Within r2SCAN, normal O site near the interface of an amorphous SiO2 film on amorphous InGaZnO4 (model 2) (5.7 Å into the amorphous SiO2 from interface 2, total charge +1, reaction: O-H → H on another O, sought towards the channel's middle) (remark: one path at one site in one model; not checked against measurements) is found to have an energy barrier from the initial state to the transition state of 0.14 eV, an activation energy of the reverse reaction of 0.28 eV and a ΔE = E_final − E_initial of -0.15 eV.